formula  space group  system  theory  remark  result
AuZn2Ag  P4/mmm  -  r2SCAN  -  density of states within about 0.2 eV of the Fermi level 0.232 states/eV per atom; mean Fermi velocity 14.16 10⁵ m/s; shear modulus (Hill average) 24.89 GPa; Young's modulus (Hill average) 69.83 GPa; elastic constant C11 127.8 GPa; elastic constant C12 116.9 GPa
Pb₂Hg₂SeTe₃  No. 25  -  PBEsol  -  density of states within about 0.2 eV of the Fermi level 0.360 states/eV per atom
HfPd₅  No. 65  on the lattice of MoPd5  r2SCAN+rVV10  -  density of states within about 0.2 eV of the Fermi level 0.364 states/eV per atom
ordered ScP₀.₅As₀.₅  No. 166  -  LDA  -  density of states within about 0.2 eV of the Fermi level 0.144 states/eV per atom
rock-salt CdTe  Fm-3m  +1.5% biaxial strain in the (111) plane, other dimensions held  vdW-DF3-opt2  -  density of states within about 0.2 eV of the Fermi level 0.503 states/eV per atom; mean Fermi velocity 5.385 10⁵ m/s; energy relative to the unstrained cell 3.521 meV/atom; mean in-plane stress, positive in tension 1.576 GPa
CuAl₆  No. 139  -1.5% biaxial strain in the (001) plane  OFR2  -  density of states within about 0.2 eV of the Fermi level 0.360 states/eV per atom
molybdenum(IV) selenide  No. 11  -  LDA  doubtful  density of states within about 0.2 eV of the Fermi level 0.233 states/eV per atom
Nb3B2  P4/mbm  +2.4% biaxial strain in the (001) plane  PBEsol  -  density of states within about 0.2 eV of the Fermi level 0.275 states/eV per atom; energy relative to the unstrained cell 22.83 meV/atom; mean in-plane stress, positive in tension 12.39 GPa
GdSc₂ZnN  No. 123  at 5 GPa  PBEsol  -  density of states within about 0.2 eV of the Fermi level 0.755 states/eV per atom; spin polarisation near the Fermi level -22.61 %; largest spin moment on one atom 6.927 μB
Ta₂Ti₂Cu₃  No. 156  -  HISS  -  density of states within about 0.2 eV of the Fermi level 0.673 states/eV per atom
Ba4Mg3Li  P4/mmm  -  r2SCAN  -  density of states within about 0.2 eV of the Fermi level 0.953 states/eV per atom; shear modulus (Hill average) 9.15 GPa; Young's modulus (Hill average) 22.67 GPa; elastic constant C11 20.22 GPa; elastic constant C12 13.35 GPa; elastic constant C13 10.08 GPa
CoAuCu₃In  No. 156  on the lattice of PdAuCu3In  PBEsol  -  density of states within about 0.2 eV of the Fermi level 0.858 states/eV per atom; spin polarisation near the Fermi level -58.33 %; largest spin moment on one atom 1.473 μB
TiGe2  I4/mmm  on the lattice of MoGe2  WC  -  density of states within about 0.2 eV of the Fermi level 0.873 states/eV per atom; mean Fermi velocity 4.357 10⁵ m/s
L12 PtCu₃  -  -  rSCAN  -  density of states within about 0.2 eV of the Fermi level 0.408 states/eV per atom
YPd5Se  P4/mmm  -1.5% uniaxial strain along [001]  v2-sregTM  doubtful: the k-mesh, or the interpolation on it, may be too coarse  density of states within about 0.2 eV of the Fermi level 0.463 states/eV per atom
Os4Ni5  I4/mmm  -  HSE06  -  density of states within about 0.2 eV of the Fermi level 0.735 states/eV per atom
LaNi₄Si  No. 65  -  r2SCAN  -  density of states within about 0.2 eV of the Fermi level 0.586 states/eV per atom
Sc₄C  No. 64  -  TM  -  density of states within about 0.2 eV of the Fermi level 1.548 states/eV per atom
AgCu₇  No. 187  -  PBEsol  -  density of states within about 0.2 eV of the Fermi level 0.317 states/eV per atom
Hf₄NbN₄  No. 87  -  WC  -  density of states within about 0.2 eV of the Fermi level 0.334 states/eV per atom
ordered Hf₁.₅Ti₀.₅Fe  No. 38  -  PBEsol+SOC  -  density of states within about 0.2 eV of the Fermi level 1.182 states/eV per atom; largest spin moment on one atom 0.394 μB; largest orbital moment on one atom, in size 0.008 μB
CaCrRh₂  No. 123  at 6 GPa  r2SCAN  -  density of states within about 0.2 eV of the Fermi level 0.633 states/eV per atom; mean Fermi velocity 4.207 10⁵ m/s; spin polarisation near the Fermi level 29.91 %; largest spin moment on one atom 2.599 μB; orbital moment of the most magnetic element 0.012 μB
WMo₆  No. 139  -  TM  doubtful  density of states within about 0.2 eV of the Fermi level 0.544 states/eV per atom
CoNiC₂  No. 6  -  r2SCAN  -  density of states within about 0.2 eV of the Fermi level 0.734 states/eV per atom; mean Fermi velocity 2.513 10⁵ m/s
titanium disulphide  No. 194  -  r2SCAN+rVV10  -  density of states within about 0.2 eV of the Fermi level 0.235 states/eV per atom
LiAc₂OsSe₆  No. 225  -  BEEF-vdW  -  density of states within about 0.2 eV of the Fermi level 0.995 states/eV per atom
Co₃CuNi₄  No. 8  +3% biaxial strain in the (001) plane, other dimensions held  r2SCAN  -  density of states within about 0.2 eV of the Fermi level 0.938 states/eV per atom; spin polarisation near the Fermi level -69.05 %; largest spin moment on one atom 2.058 μB; energy relative to the unstrained cell 28.50 meV/atom; mean in-plane stress, positive in tension 13.00 GPa
TaZnPd6  P-6m2  -  BLYP  -  density of states within about 0.2 eV of the Fermi level 0.301 states/eV per atom
VHf₂SeS₅  No. 8  at 1 GPa  LDA  -  density of states within about 0.2 eV of the Fermi level 0.485 states/eV per atom; spin polarisation near the Fermi level 93.73 %; largest spin moment on one atom 0.973 μB
Ni₃Pt  No. 194  -  optPBE-vdW  -  density of states within about 0.2 eV of the Fermi level 1.784 states/eV per atom; spin polarisation near the Fermi level -73.51 %; largest spin moment on one atom 0.664 μB
Sc₃RuIr₂Al₃  No. 189  -  HSE06  doubtful  density of states within about 0.2 eV of the Fermi level 0.587 states/eV per atom
In2AsSb2P5  I-4m2  -  HISS+SOC  -  density of states within about 0.2 eV of the Fermi level 0.260 states/eV per atom